DFT results

When Al₅B₂N₇ in R3m, no. 160 is calculated with PET-OMat-S (machine-learned potential), the E_f is -1.15 eV/atom.

When Sr₄MgIn₃ in R-3m, no. 166 is calculated with r²SCAN+SOC (remark: doubtful: it includes the strain energy of another functional's geometry), the E_f is -0.44 eV/atom.

We ran PET-OMat-S (machine-learned potential) on HfNi₃Zn₂ in P-3m1, no. 164 and found that its E_f is -0.35 eV/atom.

When CrNi₅ in P4/mmm, no. 123 is calculated with LDA (remark: doubtful: it includes the strain energy of another functional's geometry), the E_f is 0.02 eV/atom.

When Ti₃Fe₅RuSi₃ in Imm2, no. 44 is calculated with PBEsol, the E_f is -0.80 eV/atom.

When Fe₃Ru₅Co₂Ni₄ in Amm2, no. 38 is calculated with r2SCAN, the E_f is 0.16 eV/atom.

When ordered BaIn₀.₂₅Ga₀.₇₅Bi in P3m1, no. 156 is calculated with PET-MAD-S 1.6 (machine-learned potential), the E_f is -0.75 eV/atom.

When theta-tantalum(III) nitride is calculated with PBEsol, the E_f is -1.38 eV/atom. Experiment gives TaN (phase not stated) a formation enthalpy of -59 kcal/mol (298 K).

When ordered AlP₀.₂₅As₀.₇₅ in P3m1, no. 156 is calculated with PBEsol, the E_f is -0.46 eV/atom.

When ordered W₀.₂Mo₀.₈Rh in P4/mmm, no. 123 is calculated with optB86b-vdW (remark: doubtful: it includes the strain energy of another functional's geometry), the E_f is -0.19 eV/atom.

When YCu₃P₂ in P-3m1, no. 164 is calculated with optPBE-vdW (remark: doubtful: it includes the strain energy of another functional's geometry), the E_f is -0.56 eV/atom.

We ran OFR2 on Hf₃Ta₄C₇ in R-3m, no. 166 (remark: doubtful: it includes the strain energy of another functional's geometry) and found that its E_f is -0.91 eV/atom.

We ran r²SCAN+D3(BJ)-ATM on TaV₃Ga₂C₂ in P3m1, no. 156 (remark: doubtful: it includes the strain energy of another functional's geometry) and found that its E_f is -0.60 eV/atom.

When ordered CdS₀.₈Se₀.₂ in I-4, no. 82 is calculated with WC (remark: doubtful: it includes the strain energy of another functional's geometry), the E_f is -0.62 eV/atom.

When YInSn in P3m1, no. 156 is calculated with vdW-DF-cx (remark: doubtful: it includes the strain energy of another functional's geometry), the E_f is -0.45 eV/atom.

When Pt₃Bi₄Te₂ in P31m, no. 157 is calculated with PET-OMat-S (machine-learned potential), the E_f is -0.27 eV/atom.

When tetragonal indium(II) telluride in I4/mcm, no. 140 is calculated with PBEsol, the E_f is -0.25 eV/atom. Experiment gives InTe (I4/mcm) a formation enthalpy of -0.373 eV/atom (298 K).

When MnSnNi6 in Fm-3m is calculated with LDA (remark: doubtful: it includes the strain energy of another functional's geometry), the E_f is -0.06 eV/atom.

When NaAgC₂ in P4/mmm, no. 123 is calculated with r2SCAN, the E_f is 0.30 eV/atom.

When MgHfPt₂Bi₂ in I-42d, no. 122 is calculated with r2SCAN (remark: doubtful: it includes the strain energy of another functional's geometry), the E_f is -0.72 eV/atom.

When yttrium selenide fluoride in P6₃/mmc, no. 194 is calculated with PET-MAD-S 1.6 (machine-learned potential), the E_f is -3.19 eV/atom.

When Ag₂BaFeV₂O₈ in P-3m1, no. 164 is calculated with r2SCAN, the E_f is -2.10 eV/atom.

We ran MACE-MPA-0 (machine-learned potential) on Hf₂FeCo₆ in C2/m, no. 12 and found that its E_f is -0.25 eV/atom.

We ran BEEF-vdW on SrSc₄Zn₅ in P4/mmm, no. 123 (remark: doubtful: it includes the strain energy of another functional's geometry) and found that its E_f is -0.31 eV/atom.

When Li₂MgTiO₄ in I-4m2, no. 119 is calculated with r2SCAN, the E_f is -2.87 eV/atom.

When Hg3SSe2 in Cmc21 is calculated with PBEsol, the E_f is -0.19 eV/atom.

When RbWCl₆ in R-3m, no. 166 is calculated with r2SCAN, the E_f is -1.36 eV/atom.

We ran PET-OMat-S (machine-learned potential) on TaCr₅ in Cmmm, no. 65 and found that its E_f is 0.06 eV/atom.

We ran LDA on Ba₂Ir₃O₉ in I23, no. 197 (remark: doubtful: it includes the strain energy of another functional's geometry) and found that its E_f is -1.87 eV/atom.

When Nb₈InHgAl₂C₄ in Imm2, no. 44 is calculated with PBEsol, the E_f is -0.54 eV/atom.

We ran MACE-MPA-0+D3(BJ) (machine-learned potential) on an ultrathin sheet of IrPS₃Se in C2/m, no. 12 (1-layer slab) and found that its E_f is -0.24 eV/atom.

When AgAuInBSe₄ in I-4, no. 82 is calculated with PBEsol, the E_f is -0.15 eV/atom.